Simulation summary

compound; symmetry; case; functional; d_min(Zr–O), q = +2 [Å]; distance of the Zr atom from the lattice site, charge +2 [Å]; d_min(Zr–O), q = +1 [Å]; distance of the Zr atom from the lattice site, charge +1 [Å]
rhombohedral BaTiO3; R3m; Zr on Ba's site; DD-RSH-CAM; 2.02; 0.87; 2.02; 0.86